fcc Ti, (110)-oriented surface, thickness t = 18.6 Å
functional: r2SCAN
work function: 3.3 eV
measured: Ti (P63/mmc): work function 4.33 eV (approximate)

PdAuSn8 (C222, orthorhombic), (010)-oriented surface, thickness t = 17.3 Å
functional: PBEsol
work function: 4.1 eV

Pb3SiC2, atomically thin sheet
functional: r2SCAN
remark: doubtful
work function: 4.6 eV

CoPd2Ni (Pmm2), (110) surface, 8.5 Å film
functional: WC
work function: 5.0 eV

VZn3 (Pm-3m), (111) surface, 4.3 Å film
functional: AM05
work function: 3.6 eV

NbP (P-6m2, hexagonal), (11-20)-oriented surface, thickness t = 11.5 Å
functional: PBE
work function: 4.0 eV

W2MoCrN4 (Cm, monoclinic), (010)-oriented surface, thickness t = 5.7 Å
functional: PBE
remark: doubtful
work function: 4.2 eV

Ti3In, (0001)-oriented slab, ~7 Å thick, outermost In replaced by Ga
functional: PBE
work function: 4.2 eV

hcp Co (P63/mmc), (0001) surface, 7.9 Å film
functional: PBEsol
work function: 5.1 eV
measured: work function 5.2 eV (single crystal, (0001) face, angle-resolved photoemission)

CaMgGe2Si2 (R3m, rhombohedral), (11-20)-oriented surface, thickness t = 5.8 Å
functional: PBE
work function: 3.8 eV

RuPt (P-6m2, hexagonal), (11-20)-oriented surface, thickness t = 8.2 Å
functional: r2SCAN
work function: 5.0 eV

Zr2CN (R-3m, rhombohedral), (10-10)-oriented surface, thickness t = 3.8 Å
functional: PBEsol
work function: 2.6 eV

LiSc2Ga2 (P4/mbm, tetragonal), (100)-oriented surface, thickness t = 6.9 Å
functional: rev-vdW-DF2
work function: 3.6 eV

MoN, (11-20)-oriented slab, ~7 Å thick, outermost Mo replaced by V
functional: PBE
work function: 3.9 eV

beta-MoGe2, (101)-oriented surface, thickness t = 9.3 Å
functional: r2SCAN
work function: 4.9 eV

SrNi2As2 (I4/mmm, tetragonal), (100)-oriented surface, thickness t = 4.2 Å
functional: PBE
work function: 4.6 eV